With DFT-r2SCAN, we obtain for Mg5Pt2Bi2 [Cmce, No. 64] a N(E_F) with SOC of 0.30 per eV per atom. With DFT-r2SCAN, we obtain for CuSb [P63/mmc] a N(E_F) with SOC of 0.44 per eV per atom. Calculations on Ca3Au [Pnma, No. 62] with DFT-r2SCAN yield a N(E_F) with SOC of 0.87 per eV per atom. With DFT-r2SCAN, we obtain for CaPtGe2Si [I4mm, No. 107] a N(E_F) with SOC of 0.28 per eV per atom. Calculations on TaNb2W [P2/m] with DFT-r2SCAN yield a N(E_F) with SOC of 1.04 per eV per atom and a cohesive energy with SOC of 6.97 eV/atom. With DFT-r2SCAN, we obtain for Sc2MgCSb [P4/mmm, No. 123] a N(E_F) with SOC of 0.37 per eV per atom. Calculations on Sc7Ir2S2 [Imm2, No. 44] with DFT-r2SCAN yield a N(E_F) with SOC of 0.50 per eV per atom and a cohesive energy with SOC of 5.48 eV/atom. With r²SCAN+rVV10, we obtain for PdTe2Se4 [Cmmm, No. 65] a N(E_F) with SOC of 0.49 per eV per atom. Calculations on CoAu3Zn4 [P4/mmm] with DFT-r2SCAN yield a N(E_F) with SOC of 0.26 per eV per atom. With DFT-r2SCAN, we obtain for Zr2Pd2Sn [P4/mbm, No. 127] a N(E_F) with SOC of 0.50 per eV per atom. With DFT-r2SCAN, we obtain for Ti12In3Sb [Pmmm, No. 47] a N(E_F) with SOC of 0.96 per eV per atom. With DFT-r2SCAN, we obtain for Hf3Ni2RhGa3 [P-62m, No. 189] a N(E_F) with SOC of 0.40 per eV per atom. Calculations on KNa2OsO5 [Immm, No. 71] with DFT-r2SCAN yield a N(E_F) with SOC of 0.19 per eV per atom and a cohesive energy with SOC of 4.31 eV/atom. Calculations on AlB2-type HfB2 with DFT-r2SCAN yield a N(E_F) with SOC of 0.09 per eV per atom and a cohesive energy with SOC of 7.20 eV/atom. In experiments on it, the cohesive energy is 494 kcal/mol (derived from formation enthalpy at 298 K). With DFT-r2SCAN, we obtain for YScHf [Cmcm, No. 63] a N(E_F) with SOC of 1.26 per eV per atom and a cohesive energy with SOC of 4.60 eV/atom. Calculations on Pt2Au3 [R-3m, No. 166] with DFT-r2SCAN yield a N(E_F) with SOC of 0.46 per eV per atom. Calculations on La8In3Sn [Pmmn, No. 59] with DFT-r2SCAN yield a N(E_F) with SOC of 0.74 per eV per atom. Calculations on K2Cu5Te5 [Cmcm] with r²SCAN+rVV10 yield a N(E_F) with SOC of 0.20 per eV per atom. With DFT-r2SCAN, we obtain for Hf2Ta3Ga4 [P2_1/c, No. 14] a N(E_F) with SOC of 0.49 per eV per atom. Calculations on Au2AlSn [R-3m, No. 166] with DFT-r2SCAN yield a N(E_F) with SOC of 0.33 per eV per atom. Calculations on RbHg2ZnF8 [P-1, No. 2] with DFT-r2SCAN yield a N(E_F) with SOC of 0.26 per eV per atom. With r²SCAN+rVV10, we obtain for BiSb2 [Cm] a N(E_F) with SOC of 0.05 per eV per atom. With DFT-r2SCAN, we obtain for Sn2SbO6 [P4_2/mnm, No. 136] a N(E_F) with SOC of 0.23 per eV per atom. With DFT-r2SCAN, we obtain for SrSbS3 [Pnma, No. 62] a N(E_F) with SOC of 0.25 per eV per atom.